First-principles data

formula; symmetry; case; method; remark; specific surface energy [J m-2]
Ga3NAsSb; Cm; (010) surface, 3.8 Å film; DFT-HSE06; doubtful: it includes the strain energy of another functional's geometry; 0.29
(11-20) BaZnGa surface; P63/mmc, #194; 6.5 Å thick; PET-OMat-S (machine-learned potential); -; 0.56
(001) CaMg3Zn surface; P21/m, #11; 7.8 Å thick; DFT-PBEsol; -; 0.71
(0001) Mn3Ga4 surface; R-3m, #166; 6.5 Å thick; HISS; doubtful: it includes the strain energy of another functional's geometry; 0.83